{"formula": "InGa₂AlP₄ (indium gallium aluminum phosphide)", "sg": "Pm", "case": "+1.5% biaxial strain in the (010) plane, other dimensions held", "xc": "GFN1-xTB (tight binding)", "strain-induced change in total energy [meV atom⁻¹]": 5.208, "mean in-plane stress σ∥ (positive = tensile) [GPa]": 2.354}
{"formula": "Li₂BiNbO₆ (lithium bismuth niobium oxide)", "sg": "Amm2", "xc": "PET-OMat-S (machine-learned potential)", "mean atomic volume [Å³ per atom]": 15.5}
{"formula": "4H-ZnS", "sg": "P63mc", "observed": "band gap 3.85 eV (4H)", "xc": "r2SCANh", "calculated band-gap energy [eV]": 3.53}
{"formula": "TaNbC₂ (tantalum niobium carbide)", "sg": "P4/mmm", "xc": "r2SCAN meta-GGA", "remark": "without LO-TO splitting", "ω_max(Γ) [cm^-1]": 601}
{"formula": "BaAg₄PSb", "sg": "R3m", "xc": "r2SCAN meta-GGA", "remark": "doubtful: the average over energy may be far from the value at the Fermi level itself, and can even change the other way", "density of electronic states g(E) within roughly 0.2 eV on either side of the Fermi level [states/eV per atom]": 0.141}
{"formula": "Ba₂FeNbO₆ (barium iron niobium oxide)", "sg": "P4/mmm", "case": "+3% biaxial strain in the (001) plane", "xc": "DFT (PBEsol)", "remark": "not the ground state", "εzz (z normal to the (001) plane) [%]": -2.902}
{"formula": "PbVCSn", "sg": "Pmm2", "xc": "DFT (PBE)", "density of electronic states g(E) within roughly 0.2 eV on either side of the Fermi level [states/eV per atom]": 0.637, "mean carrier speed at the Fermi energy [10⁵ m/s]": 2.910}
{"formula": "ZrTi₂VC₄ (zirconium titanium vanadium carbide)", "sg": "Pmmm", "case": "-2.4% biaxial strain in the (001) plane", "xc": "vdW-DF-cx", "mean atomic volume [Å³ per atom]": 10.1}
{"formula": "BaH₂ (barium hydride)", "sg": "Fm3̄m", "xc": "DFT (PBEsol)", "remark": "without LO-TO splitting", "ω_max(Γ) [cm^-1]": 761}
{"formula": "GaP (gallium phosphide)", "sg": "R3̄m", "case": "-2.4% biaxial strain in the (10-10) plane, other dimensions held", "xc": "CHGNet 0.3.0 (machine-learned potential)", "strain-induced change in total energy [meV atom⁻¹]": 10.87, "mean in-plane stress σ∥ (positive = tensile) [GPa]": -3.626}
{"formula": "intermetallic Ce₄AuPdCu₂", "sg": "Pmmm", "xc": "SevenNet-0 (machine-learned potential)", "remark": "doubtful: it relaxed to a cell whose proportions differ from the given one's by over 8%", "mean atomic volume [Å³ per atom]": 22.1}
{"formula": "Pb₃C₂Ge", "sg": "Cm", "xc": "vdW-DF-cx", "density of electronic states g(E) within roughly 0.4 eV on either side of the Fermi level [states/eV per atom]": 0.287}